{"formula": "(001) Nd2Co3Al9 surface", "sg": "Cmcm, No. 63", "case": "non-spin-polarized", "xc": "r2SCAN meta-GGA", "surface formation energy [J m⁻²]": 1.56}
{"formula": "Pr2GeAs", "sg": "Cmcm", "case": "(101) surface", "xc": "r2SCAN meta-GGA", "surface formation energy [J m⁻²]": 0.77}
{"formula": "(001) Ti4BeN2 surface", "sg": "Cmcm, No. 63", "xc": "DFT (PBEsol)", "surface formation energy [J m⁻²]": 2.67}
{"formula": "(100) Na7Sr8Mn8PdH48 surface", "sg": "P1, No. 1", "xc": "r2SCAN meta-GGA", "surface formation energy [J m⁻²]": 0.38}
{"formula": "(100) VCr surface", "sg": "Pm-3m, No. 221", "case": "non-spin-polarized", "xc": "DFT (PBEsol)", "surface formation energy [J m⁻²]": 3.62}
{"formula": "(120) Co6Ge2Si surface", "sg": "Amm2, No. 38", "xc": "r2SCAN meta-GGA", "surface formation energy [J m⁻²]": 1.59}
{"formula": "(130) ScAlGe surface", "sg": "Cmcm, No. 63", "xc": "r2SCAN meta-GGA", "surface formation energy [J m⁻²]": 0.95}
{"formula": "(321) tetragonal triiron boride surface", "sg": "I-4, No. 82", "xc": "r2SCAN meta-GGA", "surface formation energy [J m⁻²]": 2.60}
{"formula": "HfCo2B2", "sg": "I4/mmm", "case": "(114) surface, no spin", "xc": "r2SCAN meta-GGA", "surface formation energy [J m⁻²]": 3.02}
{"formula": "(10-10) Na6CuGe2 surface", "sg": "R-3m, No. 166", "xc": "r2SCAN meta-GGA", "surface formation energy [J m⁻²]": 0.39}
{"formula": "(010) Ba15MgO4F24 surface", "sg": "Cm, No. 8", "xc": "r2SCAN meta-GGA", "surface formation energy [J m⁻²]": 0.58}
{"formula": "TiBe4", "sg": "I4/mmm", "case": "(116) surface", "xc": "r2SCAN meta-GGA", "surface formation energy [J m⁻²]": 2.62}
{"formula": "(110) gallium antimonide surface", "xc": "DFT-LDA", "surface formation energy [J m⁻²]": 0.65}
{"formula": "(112) Fe2BeSi surface", "sg": "I4/mmm, No. 139", "xc": "r2SCAN meta-GGA", "surface formation energy [J m⁻²]": 2.11}
{"formula": "(11-20) Hg2TeS surface", "sg": "P3m1, No. 156", "xc": "r2SCAN+rVV10", "surface formation energy [J m⁻²]": 0.16}
{"formula": "(110) Ac3InSe6 surface", "sg": "Cmc2_1, No. 36", "xc": "r2SCAN+rVV10", "surface formation energy [J m⁻²]": 0.61}
{"formula": "(011) BaZn2O3 surface", "sg": "Immm, No. 71", "xc": "r2SCAN+rVV10", "remark": "may be polar", "surface formation energy [J m⁻²]": 2.25}
{"formula": "(10-2) Ag2CdS2 surface", "sg": "P2_1/c, No. 14", "xc": "r2SCAN+rVV10", "remark": "perhaps lowered by a distortion", "surface formation energy [J m⁻²]": 0.44}
{"formula": "ScTi7Al24", "sg": "P4/mmm", "case": "(111) surface", "xc": "r2SCAN meta-GGA", "surface formation energy [J m⁻²]": 1.55}
{"formula": "(21-30) hexagonal copper(II) selenide surface", "xc": "r2SCAN meta-GGA", "surface formation energy [J m⁻²]": 0.35}
{"formula": "(1-10) Ca7CuZn24O32 surface", "sg": "P1, No. 1", "xc": "r2SCAN meta-GGA", "surface formation energy [J m⁻²]": 0.83}
{"formula": "(102) PbSnO2 surface", "sg": "Pmmn, No. 59", "xc": "r2SCAN+rVV10", "surface formation energy [J m⁻²]": 0.18}
{"formula": "(111) antiperovskite Ni3CdC surface", "sg": "Pm-3m, No. 221", "case": "non-spin-polarized", "xc": "r2SCAN meta-GGA", "surface formation energy [J m⁻²]": 1.80}
{"formula": "(1-10) MoSb2O6 surface", "sg": "P-1, No. 2", "xc": "r2SCAN meta-GGA", "surface formation energy [J m⁻²]": 0.26}